| Formula | Space group | Case | Functional | Remark | Result |
|---|---|---|---|---|---|
| reaction Zr(CH3O)(MeCp)2(CH3)* + H* → Zr(MeCp)2(CH3)* + CH3OH* on Al-terminated D023-ZrAl3(110) | - | - | rev-vdW-DF2 | the saddle is only one stage's, and another may be higher; the barrier may be too low, as DFT didn't follow the whole path; DFT didn't follow the whole path | Zr-O separation at the saddle point for the dissociating bond 3.27 angstrom; transition-state O–H distance for the bond being formed 0.99 angstrom; TS imaginary mode frequency with a frozen slab (absolute value) 53 cm⁻¹; q_Bader(ads) at the TS -0.25 e; zero-point energy correction to the forward activation energy 0.09 eV |
| amorphous In-Zn oxide (In:Zn = 1:2) | - | In atom (bonded to 6 O; 3.75 Å from the defect) at an O vacancy holding one H (charge +1; as H on metal; the missing O was bonded to 1 In and 3 Zn; nearest metals Zn at 1.7 Å, Zn at 2.0 Å, Zn at 2.3 Å, In at 2.8 Å and In at 3.1 Å) | r2SCAN meta-GGA | such values missed their lab check, which had only other elements; a learned potential made the glass; includes a lasting rearrangement of the glass | nuclear quadrupole interaction constant C_Q(¹¹⁵In) -127 MHz; η (EFG) 0.51 |
| ZnO | - | nearest-neighbor Si_{Zn}–N_{O} pair, charge +1, Cs symmetry, local vibrational mode: the 8th highest of 10, in a phonon gap | r2SCAN meta-GGA | its lab check passed, but had no case like this | harmonic frequency 359 cm⁻¹; harmonic LVM frequency ω with ³⁰Si instead of ²⁸Si as the defect Si atom 358 cm⁻¹; harmonic frequency ω with nitrogen-15 substituted for the defect's nitrogen-14 atom 358 cm⁻¹; harmonic LVM frequency with one ¹⁶O located 1.69 Å from the defect Si replaced by ¹⁸O 350 cm⁻¹ |
| Si(100)-(2×1):H (one H per dimer atom) | - | reaction Si-H* + W(NtBu)2(NMe2)2 → Si-NMe2* + WH(NtBu)2(NMe2) (ligand's swap with surface hydrogen), cell area 1.18 nm² | RPBE//r2SCAN+rVV10 | not checked against measurements | intrinsic activation energy (adsorbed state to transition state) 1.42 eV; barrier height measured from the separated reactants 2.06 eV; reverse activation energy relative to the adsorbed products 0.30 eV; effective barrier with desorption included (largest climb from any state to a later one along the reaction path) 2.06 eV |
| bare θ-TaN(0001), ending in Ta | - | ordered monolayer of the thiol C4H10S (R-SH → RS* + ½ H2, R = butyl), 3.84 molecules per nm², 2 per cell | r2SCAN+rVV10 on rev-vdW-DF2 geometries | not checked against measurements | surface work function prior to functionalisation 5.24 eV |
| diamond (C) | - | In_{C}, net charge +1, S = 1 spin state, roughly trigonal (C_3v) | PBEsol on HSE06 geometries | - | combined contribution of all carbon atoms to the net spin magnetisation 1.86 electrons; combined contribution of all indium atoms to the net spin magnetisation 0.14 electrons |
| amorphous GeS2 | - | reaction S-S + NH3 → S-NH2 + H-S of one molecule with one S-S bond, at one 2.02 Å bond picked as typical, with the attacked S bonded to 1 S and 1 Ge, and the leaving S to 1 S and 1 Ge at an angle of 105° to the bond | r2SCAN+rVV10 | not checked against measurements; a learned potential made the glass | energy of the pre-reaction complex relative to the gas-phase molecule and the bare glass -0.37 eV |
| TaB2 | P6/mmm | Mg on Ta's site | RPBE on r2SCAN geometries | not checked against measurements | dissolution energy of Mg with elemental bulk Mg and Ta as reference states 0.43 eV |
| HfH(NH)F adsorbate on the Hf/N-terminated HfN(100) facet | - | - | optB88-vdW//rev-vdW-DF2 | the same calculation in rev-vdW-DF2 missed its lab check | formation energy relative to Hf(s), HF(g), NH3(g) and H2(g) -4.37 eV |
| gaseous Cu(NH3) | - | name: amminecopper | binary-encounter-Bethe (BEB) theory on G0W0 levels//ωB97X-D3(BJ) | not checked against measurements | total electron-impact ionization cross section Q_ion(50 eV) 8.38 Å²; total electron-impact ionization cross section Q_ion(70 eV) 8.76 Å²; total electron-impact ionization cross section Q_ion(100 eV) 8.70 Å²; total electron-impact ionization cross section Q_ion(200 eV) 7.55 Å²; total electron-impact ionization cross section Q_ion(500 eV) 5.06 Å²; total electron-impact ionization cross section Q_ion(1000 eV) 3.30 Å² |
| amorphous mixed oxide of indium, gallium and zinc in the atomic proportions 2:1:3 | - | Zn atom (bonded to 4 O; 2.36 Å from the defect) at interstitial H (charge +1; as a hydroxyl; nearest metals Zn at 2.4 Å, Zn at 2.5 Å, In at 2.5 Å, Ga at 2.7 Å and In at 2.7 Å) | r2SCAN meta-GGA | not checked against measurements; a learned potential made the glass; includes a lasting rearrangement of the glass; without the cell's charged background, about 0.2 eV higher per unit of positive charge; with the core hole its sign may differ | initial-state Zn 1s core-level binding energy shift relative to the Zn average in the defect-free film 0.36 eV; initial-state chemical shift of the Zn 1s XPS binding energy from the same atom's defect-free value 0.10 eV |
| the aqueous cleavage of the Si-Si bond of Si(SiH3)(OH)2-SiH3 (a cluster model of silicon) by F⁻ | - | 4 further explicit waters, etchant at 1 mol/L, associative path | DLPNO-CCSD(T)/CBS//B3LYP-D4 plus ωB97M-V/SMD solvation | this method missed its lab check; in ωB97M-V/SMD it lies below a neighboring minimum, so is no barrier from that side | TS3 free energy referenced to the free reactants (H transfer, 25 °C) 26.2 kJ mol⁻¹ |